Simulation summary

Q: What does DFT (PBE) give for a B substitutional on N (B(N)) (next to 4 Nb and 2 Ta) in TaNbN2 (Imm2) (x_B = 12.5%) (remark: doubtful)?
A: The density of states within about 0.4 eV of the Fermi level is 0.353 states/eV per atom.

Task: estimate the r2SCAN+rVV10 result for K8TiPbO8 (P1).
Answer: energy of mixing from K4PbO4 and K4TiO4 in the P-1 structure 4.517 meV/atom

Q: What does r2SCAN meta-GGA give for the neutral Ta self-interstitial (Ta(i)) in Li5TaO5 (C2/m) (33-atom host supercell, chemical potentials taken from the elemental phases) (remark: doubtful: it includes the strain energy of another functional's geometry)?
A: The defect formation energy is 5.13 eV.

Q: What does DFT (PBE) give for Sc2TiSiO7 (Cm)?
A: The shortest distance between two atoms is 1.636 Å.

Q: What does r2SCAN meta-GGA give for H substituting for N in rock-salt TiN (Fm-3m) (1 in 16)?
A: The substitution energy is 2.78 eV.

Task: estimate the PW91 result for Ge7Si3 (Imm2).
Answer: calculated band gap 0.47 eV

Task: estimate the PBE+D3 result for the (10-10) facet of 2H-aluminum nitride (8.1 Å thick layer).
Answer: electron affinity 3.07 eV
In experiments on AlN (wurtzite, P63mc), the electron affinity is 1.9 eV (298 K).

Task: estimate the r2SCAN meta-GGA result for the (11-20) facet of GaAlNAs (P3m1) (9.0 Å thick layer) (remark: doubtful: it includes the strain energy of another functional's geometry).
Answer: surface energy 0.15 J/m2

Q: What does r2SCAN+D3(BJ) give for a Sb substitutional on Cd (Sb(Cd)) (site 2 of 5) in MgCd5Se5Te (Cm) (1-in-15 replacement) (remark: doubtful: it includes the strain energy of another functional's geometry)?
A: The substitution energy is 2.88 eV.

Q: What does DFT (PBE) give for N substituting for O (4-fold site) in fergusonite YNbO4 (C2/c) (12.5% N)?
A: The net spin moment of the cell is 1 μB.

Task: estimate the DFT (PBEsol) result for a freestanding sheet of W3Se5S.
Answer: energy of formation -0.63 eV/atom

Task: estimate the PBE+D3 result for the (0001) surface of β-Si3N4 (P63/m) (4.4 Å film).
Answer: ionization energy 5.80 eV

Task: estimate the DFT (PBE) result for SiGe7 (P-43m).
Answer: shear modulus (Hill average) 45.31 GPa, Young's modulus (Hill average) 106.8 GPa, energy of mixing from Si and Ge in the Fd-3m structure 9.302 meV/atom, Vickers hardness (empirical estimate) 6.842 GPa, longitudinal speed of sound in a polycrystal 4.926 km/s and transverse speed of sound in a polycrystal 3.080 km/s

Q: What does DFT (PBEsol) give for the (110) facet of rocksalt sodium iodide (6.8 Å thick layer)?
A: The electron affinity is 2.43 eV.
In experiments on NaI (Fm-3m), the electron affinity is 1.5 eV.

Task: estimate the AM05 result for Al2Cu (Pmmm).
Answer: density of states within about 0.2 eV of the Fermi level 0.301 states/eV per atom

Task: estimate the PET-MAD-S 1.6+D3(BJ) (machine-learned potential) result for Zr2Br7Cl (P1).
Answer: volume 31.6 Å³/atom

Task: estimate the revTPSS result for a neutral Se vacancy defect (v(Se)) (site 2 of 3) in HfSnSSe3 (P3m1) (24-atom host supercell, chemical potentials taken from the elemental phases) (remark: doubtful: it includes the strain energy of another functional's geometry).
Answer: defect formation energy 1.38 eV

Task: estimate the DFT (PBEsol) result for the (11-20) surface of CdZnO2 (R3m) (5.1 Å film).
Answer: surface energy 0.98 J/m2

Q: What does r2SCAN+D3(BJ)-ATM give for a F substitutional on O (F(O)) (site 3 of 6) in CuZnO2 (P3m1) (1-in-18 replacement)?
A: The density of states within about 0.4 eV of the Fermi level is 0.639 states/eV per atom.

Q: What does HSE06 hybrid DFT give for the (11-20) surface of MgZn4SSe4 (R3m) (8.0 Å film)?
A: The ionization energy is 6.49 eV.

Task: estimate the DFT (PBEsol) result for CuSn4 (Ccce).
Answer: lattice constant a 6.283 Å, lattice constant b 11.80 Å, lattice constant c 6.271 Å, density 7.694 g/cm³, mean distance to the nearest neighbour 2.752 Å and shortest distance between two atoms 2.752 Å

Q: What does DFT (PBEsol) give for a neutral Zn vacancy defect (v(Zn)) (site 1 of 2) in MgZnTe2 (R3m) (32-atom host supercell, chemical potentials taken from the elemental phases)?
A: The defect formation energy is 2.58 eV.

Task: estimate the DFT-LDA result for IrPd3 (P-3m1) (remark: without LO-TO splitting).
Answer: top optical phonon 232 cm-1

Task: estimate the DFT (PBE) result for K2AgInCl6 (Fm-3m) (remark: doubtful: it includes the strain energy of another functional's geometry).
Answer: energy of formation -1.35 eV/atom

Task: estimate the DFT-LDA result for GeSb2Se4 (R-3m) (remark: doubtful: it includes the strain energy of another functional's geometry).
Answer: energy of formation -0.05 eV/atom

Task: estimate the DFT (PBE) result for a neutral P antisite on the Be site (P(Be)) in K4BePAs (R3m) (28 atoms per supercell).
Answer: mean outward shift of the defect site's first shell of neighbours -0.049 Å and largest shift of a host atom 0.395 Å

Task: estimate the HSE06 hybrid DFT result for the (110) surface of beta-Zn2V2O7 (C2/m) (10.1 Å film).
Answer: ionization energy 8.68 eV

Task: estimate the PET-OMat-S (machine-learned potential) result for the (11-20) facet of YCuTe2 (P3m1) (6.4 Å thick layer).
Answer: surface energy 0.46 J/m2

Q: What does r2SCAN meta-GGA give for a Sb substitutional on Te (Sb(Te)) (next to 3 Au and 1 In) in AuInTe2 (R3m) (1-in-14 replacement)?
A: The substitution energy is 0.18 eV.

Task: estimate the PBEsol+D3(BJ) result for the (100) facet of InGa2N3 (Cmc2_1) (9.9 Å thick layer).
Answer: electron affinity 4.88 eV

Q: What does DFT (PBE) give for the (010) facet of WSiGe (Pmmn) (4.0 Å thick layer)?
A: The density of states within about 0.2 eV of the Fermi level is 1.129 states/eV per atom.

Task: estimate the DFT (PBEsol) result for the (110) facet of rocksalt cesium fluoride (8.5 Å thick layer).
Answer: surface energy 0.25 J/m2